Simulation summary

La<sub>3</sub>RhPt<sub>2</sub>Sn<sub>3</sub> (space group No. 189) by r²SCAN → bulk modulus 101 GPa